First-principles data

H2 adsorbed on amorphous HfO2 with 6.7 OH per nm², carrying the product of Ru(chd)(CO)3 → Ru(chd)(CO)2* + CO (1.19 nm² cell, gas at 10 Pa) was studied in transition-state theory on ωB97M-V//r²SCAN+rVV10 (remark: not checked against measurements; one patch of a glass that a learned potential made), where its log10 of the equilibrium fractional coverage by the intact molecule, ignoring reactions (250 °C) equals -7.7.
Within transition-state theory on rev-vdW-DF2//r²SCAN+rVV10, H2 adsorbed on a full inhibitor layer of 1,3-dimethylimidazol-2-ylidene (bound by IMe → C5H7N2* + ½ H2; 3.4 per nm²) on bare Cu(111) (1.48 nm² cell, gas at 10 Pa) (remark: r2SCAN+rVV10 missed its lab check on layers' densities and losses) is found to have a log10 of the equilibrium fractional coverage by the intact molecule, ignoring reactions (250 °C) of -7.3.
Within transition-state theory on optB88-vdW//r²SCAN+rVV10, MoCl5 adsorbed on a full inhibitor layer of pinacolborane (bound by HBpin + H* → BC6H12O2* + H2; 2.7 per nm²), less one molecule per cell, on OH-terminated amorphous Al2O3 (7.2 OH nm⁻²) (1.11 nm² cell, gas at 10 Pa) (remark: not checked against measurements; one patch of a glass that a learned potential made; the slab has a lower form; with estimated vibrations) is found to have a log10 of the equilibrium fractional coverage by the intact molecule, ignoring reactions (400 °C) of -4.8.
SiCl4 adsorbed on Si0.5Ge0.5(100)-2×1 surface with one hydrogen atom bonded to each end of every dimer (1.22 nm² cell, gas at 10 Pa) was studied in transition-state theory on optB88-vdW//r²SCAN+rVV10 (remark: not checked against measurements; one random arrangement of the alloy), where its log10 of the equilibrium fractional coverage by the intact molecule, ignoring reactions (250 °C) equals -8.3.
Within transition-state theory on ωB97M-V//r²SCAN+rVV10, Mo(CO)6 adsorbed on Si(110):H with one Si–H bond per top-layer atom (1.25 nm² cell, gas at 10 Pa) (remark: not checked against measurements) is found to have a log10 of the equilibrium fractional coverage by the intact molecule, ignoring reactions (250 °C) of -9.6.
Within transition-state theory on optB88-vdW//r²SCAN+rVV10, Mo(CO)6 adsorbed on a full inhibitor layer of benzaldehyde (bound by benzaldehyde → benzaldehyde*; 2.2 per nm²), less one molecule per cell, on bare TiN(100) (1.78 nm² cell, gas at 10 Pa) (remark: not checked against measurements; its electronic state is in doubt; with estimated vibrations) is found to have a log10 of the equilibrium fractional coverage by the intact molecule, ignoring reactions (250 °C) of -4.4.
Within transition-state theory on optB88-vdW//r²SCAN+rVV10, tris(dimethylamino)silane adsorbed on a full inhibitor layer of aniline (bound by aniline → C6H6N* + ½ H2; 2.7 per nm²) on clean (110) facet of W (1.48 nm² cell, gas at 10 Pa) (remark: not checked against measurements; with estimated vibrations) is found to have a log10 of the equilibrium fractional coverage by the intact molecule, ignoring reactions (250 °C) of -5.6.
Within transition-state theory on optB88-vdW//r²SCAN+rVV10, RuO4 adsorbed on a full inhibitor layer of 1-octanethiol (bound by OctSH → C8H17S* + ½ H2; 5.7 per nm²), less one molecule per cell, on clean (0001) facet of Ru (1.57 nm² cell, gas at 10 Pa) (remark: not checked against measurements; its electronic state is in doubt; the reference layer relaxed to a lower form; with estimated vibrations) is found to have a log10 of the equilibrium fractional coverage by the intact molecule, ignoring reactions (250 °C) of 0.0.